Calculations on a (001) superlattice of rock-salt MgO and CaO (3 and 1 cation planes in turn, stress-free, space group P4/mmm) with r2SCAN+rVV10 (remark: not checked against measurements) yield a mean bond length of Mg of 2.159 Å, a shortest bond of Mg of 2.029 Å, an effective coordination number of Mg of 5.8, a largest displacement of Mg from its ideal site of 0.12 Å, a mean bond length of Ca of 2.229 Å and a shortest bond of Ca of 2.201 Å.
Calculations on the Hf self-interstitial in monoclinic HfO2 (charge -1, spin 1/2, about C1 symmetry, nucleus: Hf with 7 O at 2.12 to 2.28 Å and 1 Hf at 2.65 Å, 2.65 Å from the atom with the most spin) with hybrid DFT (HSE06) (remark: hardly checked against measurements for such a metal; the orbital term is left out, and may be large; the isotropic part lacks core polarization) yield a principal ¹⁷⁷Hf hyperfine value (smallest in size) of 56.2 MHz, a principal ¹⁷⁷Hf hyperfine value (middle in size) of 61.2 MHz and a principal ¹⁷⁷Hf hyperfine value (largest in size) of 92.2 MHz.
Calculations on the aqueous reaction HF + H14Si9 (SMILES [SiH2]1[SiH]2[SiH2][SiH]3[SiH2][SiH]1[SiH2][SiH]3[SiH2]2) → H15FSi9 (SMILES F[SiH]1[SiH2][SiH]2[SiH2][SiH2][SiH2][SiH]([SiH2]1)[SiH2]2) (undissociated molecules at 1 mol/L in pure water, no explicit solvent) with r2SCAN-D4/SMD//B3LYP-D4 (remark: checked against only a few measurements; the continuum hydrates HF too weakly) yield a Gibbs energy of reaction at 25 °C of -69.7 kJ/mol.
Calculations on palladium cluster containing 6 atoms, supported on copper(100) (most favorable adsorption geometry found, cluster unreacted with the surface) with r2SCAN+rVV10 (remark: this method missed its lab check; a larger cell may hold a lower, longer shape; rests on an intact structure that is metastable against reacting with the surface) yield an energy to detach one atom as an isolated adatom of 0.54 eV.
Calculations on the gas-phase reaction TaF4(NEt2) → TaF3(NEt2) + F with PBE0-D3(BJ) yield a Ta-F distance to the leaving ligand in the reactant of 1.889 Å, a total Wiberg-Mayer bond order to the leaving ligand of 0.76, a relaxed force constant of the bond that breaks of 398 N/m, a Bader charge on the leaving ligand in the reactant of -0.69 e and an electronic dissociation energy to unrelaxed fragments of 669 kJ/mol.
Calculations on acac adlayer/NiAl(110) (Al/Ni termination) (0.94 nm² cell, acac: acetylacetonate) with rev-vdW-DF2 yield a work function (1.1 per nm²) of 3.79 eV, a mean Bader charge per adsorbate (1.1 per nm²) of -0.98 e, a work function (2.1 per nm²) of 3.28 eV, a mean Bader charge per adsorbate (2.1 per nm²) of -1.01 e, a work function (3.2 per nm²) of 2.82 eV and a mean Bader charge per adsorbate (3.2 per nm²) of -1.06 e.
With hybrid DFT (HSE06), we obtain for the nitrogen-on-oxygen substitutional defect in amorphous indium-gallium-zinc oxide (In:Ga:Zn molar ratio of 1:3:2) (O site with d(O–Ga) = 1.85 Å and d(O–In) = 2.09, 2.09 Å in the defect-free cell) (remark: a learned potential made the glass; not checked against measurements, and a related check on crystals missed; one site in one model) a transition level above valence band (+1/-1) of 2.26 eV.
With ωB97M-V//ωB97X-D3(BJ), we obtain for the dissociation of gaseous CuCl(OH)⁻ into CuCl and OH⁻ (remark: not checked against measurements; the double hybrid and the other functionals disagree) a dissociation energy at 0 K of 4.09 eV.
Calculations on the band of the Ge-N stretch of NH2 bonded to Ge (mixed with the wag of NH2 bonded to Ge; the higher in wavenumber of 2 such; one mode per cell) at the reacting site after the step NH3(g) → NH2* + H* (at the two atoms of one dimer (bare Ge and bare Ge)) on otherwise H-covered Si(001)-2×1 (2.4 nm² cell) with DFT (PBEsol) (remark: the product may have lower forms) yield a mean length of the stretching bonds of 1.859 Å.
Calculations on the WF3Cl + Cl⁺ + 2e⁻ channel in the electron ionization of gas-phase WF3Cl2 with r2SCAN-D4//ωB97X-D3(BJ) (remark: not checked against measurements; a ground state's spin is unsure) yield a thermochemical threshold energy at 0 K of 16.63 eV.
Calculations on layered hexagonal (held flat) AlN with Ca on 16.7% of the cation sites and Ti on 16.7% of the cation sites (stress-free, one quasi-random Al32Ca8Ti8N48 cell) with DFT (LDA) (remark: not checked against measurements) yield an energy relative to the wurtzite phase of 115.3 meV per formula unit.
Calculations on P substituting for Ru at the Σ5 (310)[001] symmetric tilt grain boundary in CsCl-type RuAl (1.18 solute atoms per nm²) with RPBE (remark: not checked against measurements) yield a segregation energy from the same sort of site in bulk RuAl (negative if bound) (most stable site) of -2.27 eV.